Calculated properties

r2SCAN predicts that neutral Cr on the Mn site in Cr3MnGa2 (P4mm) (24-site supercell) has an electronic DOS in a window of about ±0.4 eV centered on the Fermi energy of 0.715 states/eV per atom.
AM05 predicts that the (11-20) face of Ni2Cu2Al3 (R3m) (slab thickness = 6.7 Å) (remark: doubtful: it includes the strain energy of another functional's geometry) has a surface energy of 1.75 J m-2.
PET-MAD-S 1.6 (machine-learned potential) gives InSbSnS (R3m) a ΔHf of -0.23 eV per atom.
PBEsol gives LaRhSn3 (I4mm) a bulk modulus B0 of 85 GPa.
r2SCAN gives the neutral Ge vacancy (next to 1 Ge and 3 Si) in SnGe4Si9 (R3m) (42-site supercell) a mean outward relaxation of the nearest neighbours around the defect of -0.609 Å and a maximum host-atom displacement of 2.285 Å.
optPBE-vdW predicts that Ta substituting for V in VAgGa (P4/nmm) (1 in 8) has an energy of substitution of 0.43 eV.
r2SCAN gives a neutral Ni-on-Ga antisite in Ni5GaBi (P4/mmm) (28-atom cell) an electronic DOS in a window of about ±0.4 eV centered on the Fermi energy of 0.782 states/eV per atom, a spin polarization ratio near the Fermi energy of -33.08 % and a maximum local spin moment of 0.868 μB.
r2SCAN predicts that a Pb dopant on an Al site in PdAl2 (Fm-3m) (3.12% Pb-doped) has a cell parameter a of 5.929 Å, an average nearest-neighbor distance at the 4-coordinate dopant site of 2.704 Å and a relative change in volume per atom of 1.338 %.